Computed values

Compound & Space group & System & Functional & Remark & Result \\
\hline
Pt(CH3)2(CO)2 + HI → Pt(CH3)I(CO)2 + CH4 protolysis transition state in the gas phase & - & singlet path & ωB97X-D3(BJ) & - & Pt-C distance (breaking bond) 2.23 Å; Pt-C Mayer bond order (breaking bond) 0.60; H-I distance (breaking bond) 1.96 Å; H-I Mayer bond order (breaking bond) 0.53; Pt-I distance (forming bond) 3.14 Å; Pt-I Mayer bond order (forming bond) 0.21 \\
molybdenite (molybdenum disulfide) & P6_3/mmc & nearest-neighbor v_Mo–Cl_S pair, 2H polytype, at the measured lattice, charge -3, atom: Cl with 2 Mo at 2.45 to 2.46 Å and 5 S at 3.08 to 3.17 Å, part of the defect & DFT (r2SCAN) & - & Bader charge of Cl (ground state) -0.51 e \\
NH3* + O* → NH2* + OH* over Al/Cu-terminated η2-CuAl(001), axes labelled so that b < c < a & - & - & harmonic transition-state theory on RPBE//rev-vdW-DF2 & - & log10 of the backward rate constant in s⁻¹ (300 °C, per site at unit coverages) 10.7 \\
the reaction AlH(CH3)2* → AlH(CH3)* + CH3* on Al-terminated RuAl(100) precovered with 22.3 Ru per nm² & - & 1.07 nm² cell & harmonic transition-state theory on RPBE//rev-vdW-DF2 & a bond is so stretched that an adsorbate may be little more than its pieces; the program warned about an electronic state; an adsorbed state may be short-lived; it may split as it lands; the layer has a lower arrangement that the search missed; the layer is metastable; further bonds break past the saddle & log10 of the forward rate constant in s⁻¹ (200 °C) 12.1; log10 of the forward rate constant in s⁻¹ (300 °C) 12.3; log10 of the forward rate constant in s⁻¹ (400 °C) 12.4 \\
a 3-atom Re cluster on bare cubic TaN(100), distorted & - & lowest flat-lying form & DFT-PBEsol & a soft, vacancy-free slab, unlike the real crystal & shortest Re-Re distance within the cluster 2.46 Å; shortest distance to a surface N atom 1.92 Å; net Bader charge on the cluster -0.56 e; net Hirshfeld spin moment on the cluster 0.0 μB; adhesion energy against the free cluster frozen in this shape (positive if bound) 12.17 eV \\
amorphous oxide with a metal composition of In:Ga:Zn = 10:1:1 & - & O atom (bonded to 2 In and 1 Zn at 1.90 to 2.14 Å), defect-free, quenched sample 5 & r2SCAN with semicore states & such values missed their lab check; a learned potential made the glass & quadrupole coupling C_Q of ¹⁷O -5.95 MHz \\
CdTe (F-43m) with Sb on 3.12% of the Te sites (4.5×10²⁰ cm⁻³) & - & periodic array of neutral dopants, at the undoped r2SCAN+rVV10 lattice, no spin-orbit coupling & HSE06 on r2SCAN geometries & not checked against measurements & dopant scattering potential for holes (rms matrix element times cell volume, between states 0.48 Å⁻¹ apart and 0.18 eV from the band edge) 160 eV Å³ \\
gaseous GeHEt2 & - & name: diethylhydridogermanium & binary-encounter-Bethe (BEB) theory on G0W0 levels//ωB97X-D3(BJ) & not checked against measurements & electron-impact ionization rate coefficient (Maxwellian electrons, kT = 2 eV) 6.8e-16 m³/s; electron-impact ionization rate coefficient (Maxwellian electrons, kT = 3 eV) 4.5e-15 m³/s; electron-impact ionization rate coefficient (Maxwellian electrons, kT = 5 eV) 2.6e-14 m³/s; electron-impact ionization rate coefficient (Maxwellian electrons, kT = 10 eV) 1.3e-13 m³/s \\
baddeleyite (zirconia) & - & point defect Nb_Zr, charge 0, spin 1/2, about C1 symmetry, nucleus: Zr with 7 O at 2.04 to 2.28 Å, 3.32 Å from the atom with the most spin & hybrid DFT (HSE06) & not checked against measurements & quadrupole coupling eQVzz/h of ⁹¹Zr -23.0 MHz; field-gradient asymmetry η 0.11 \\
rhombohedral lanthanum aluminate & - & point defect v_La, net spin 4 μB at charge +1 and 3 μB at charge 0 & hybrid DFT (HSE06) & the spin is unsure; from an extrapolated curve; such values missed their lab check & relaxation energy (charge +1, from the geometry of charge 0) 0.84 eV; Huang Rhys factor (charge +1, from the geometry of charge 0) 26 \\
a-In-Zn-O (cation ratio In:Zn = 1:3) & - & Zn atom (neighbours O at 1.97, 2.00 and 2.09 Å; H at 1.67 Å; nearest metal Zn at 2.88 Å; 1.67 Å from the defect) at an O vacancy with one H 2.2 Å away (charge -1; as H on metal; the missing O was bonded to 1 In and 3 Zn; the metals nearest to the vacant site are Zn at 1.6 Å, In at 1.9 Å, Zn at 2.1 Å, Zn at 2.2 Å and Zn at 3.2 Å) & LAK ΔSCF on r2SCAN geometries & not checked against measurements; a learned potential made the glass; the structure isn't a minimum in HSE06; it may ionize in a larger cell; metals trap two of the electrons, and in HSE06 such forms are almost never as stable as charge +1; without the cell's charged background, about 0.2 eV higher per unit of positive charge & core-level Zn 2p binding-energy shift (relative to its element's mean in the defect-free film) 0.14 eV \\
bare anatase TiO2(101) & - & O atom (bonded to C, and to Ti of the surface) of intact adsorbed EtCOOH, coverage 0.86 per nm² & r2SCAN on r2SCAN+rVV10 geometries & - & Bader charge of O (ground state) -1.26 e; Bader charge of O (with the core hole, counting its charge) -0.73 e; adsorbate's gain of Bader electrons with the core hole (which overstates the charge transfer) 0.16 \\
RhH(PF3)4* → Rh(PF3)4* + H* on Rh(111) precovered with 7.6 O/nm² & - & 1.57 nm² cell & harmonic transition-state theory on rev-vdW-DF2 & this method missed its lab check on clean surfaces' barriers; the layer has a lower arrangement that the search missed; the search may have missed a lower arrangement of the layer; may be too fast, as any rise to the separated fragments isn't counted & log10 of the reaction probability per collision from the gas (300 °C, if the layer doesn't block it) -8.3 \\
clean β-Si3N4(10-10) slab & - & C atom (bonded to 2 H, C and S) of intact adsorbed EtSH, coverage 0.76 per nm² & PBEsol ΔSCF on r2SCAN+rVV10 geometries & not checked against measurements; less sure, as electrons probably drifted into a level that the hole pulls down & core-level C 1s binding-energy shift (relative to C bonded to 2 H, C and S in gaseous EtSH) 0.54 eV \\
β-ZrF4(100) with one extra ZrF4 unit & - & reaction ZrI2* + 2 F* → ZrF2I2(g) at the added Zr atom (originally bonded to 6 F), 1.54 nm² cell & rev-vdW-DF2//r2SCAN+rVV10 & not checked against measurements & desorption energy of the etch product 1.28 eV \\
unsupported (111) nanosheet comprising 6 cationic layers of orthorhombic Pca21-ZrO2 & - & polar axis c, with 1 × (OH⁻ added on the positive face and H⁺ added on the negative face), doped with 1 Si for Zr per 46 Å² cell, dopants in the outermost cation layer at the polarization's positive face & r2SCAN+rVV10 & not checked against measurements & mean change on doping in the bond vectors of cation layer 1 (counted from the polarization's positive face) 0.74 Å; mean change on doping in the bond vectors of cation layer 2 (counted from the polarization's positive face) 0.20 Å; mean change on doping in the bond vectors of cation layer 3 (counted from the polarization's positive face) 0.06 Å; mean change on doping in the bond vectors of cation layer 4 (counted from the polarization's positive face) 0.02 Å; mean change on doping in the bond vectors of cation layer 5 (counted from the polarization's positive face) 0.01 Å; mean change on doping in the bond vectors of cation layer 6 (counted from the polarization's positive face) 0.00 Å \\